Simulation summary

With DD-RSH-CAM, we obtain for an Ag interstitial in α-Al2O3 (R-3c, no. 167) (remark: a lower state may be missing; the guest may have taken a host atom's site; the carriers may be the host's own; this method missed its lab check on levels) a no-phonon line energy for electron trapping by the defect in charge state +2 of 6.42 eV, a d_FC (electron capture, initial charge state +2) of 1.60 eV, an average phonon energy ⟨ħω⟩ for electron trapping at a defect of charge +2 of 80 meV, a lower bound on the HR factor for electron capture at charge +2 of 20.0, a classical CC-diagram barrier to nonradiative electron trapping by a defect of charge +2 of 3.61 eV and a PL peak position for radiative electron capture by the +2 charge state of 4.82 eV.
Calculations on Si on the F site in sellaite (MgF2) with HSE06 hybrid DFT yield a zero-phonon transition energy for hole capture by the q = +2 defect of 5.40 eV, a Franck–Condon shift for hole capture at charge +2 of 2.81 eV, a mean phonon energy E_ph for capture of a hole by the +2 charge state of 46 meV, a lower-bound Huang-Rhys factor for capture of a hole by the defect with charge +2 of 61.5, a ΔE_b (classical, nonradiative hole capture, q = +2) of 0.60 eV and a peak emission energy E_em for hole capture at charge +2 (if radiative) of 2.59 eV.
Calculations on a Mo interstitial in α-Ga2O3 (R-3c, no. 167) with DD-RSH-CAM (remark: a lower state may be missing; the guest may have taken a host atom's site; this method missed its lab check on levels) yield a zero-phonon transition energy for hole capture by the q = +3 defect of 3.31 eV, a Franck–Condon shift for hole capture at charge +3 of 1.16 eV, a mean phonon energy E_ph for capture of a hole by the +3 charge state of 75 meV, a lower-bound Huang-Rhys factor for capture of a hole by the defect with charge +3 of 15.4, a ΔE_b (classical, nonradiative hole capture, q = +3) of 1.01 eV and a peak emission energy E_em for hole capture at charge +3 (if radiative) of 2.16 eV.
Calculations on Ir on the Zr site in zircon-type ZrSiO4 with r2SCAN with HSE06 band edges yield a no-phonon line energy for electron trapping by the defect in charge state 0 of 3.74 eV, a d_FC (electron capture, initial charge state 0) of 0.76 eV, an average phonon energy ⟨ħω⟩ for electron trapping at a defect of charge 0 of 95 meV, a lower bound on the HR factor for electron capture at charge 0 of 8.0, a classical CC-diagram barrier to nonradiative electron trapping by a defect of charge 0 of 2.91 eV and an emission FWHM at 300 K for electron capture in charge state 0 of 0.65 eV.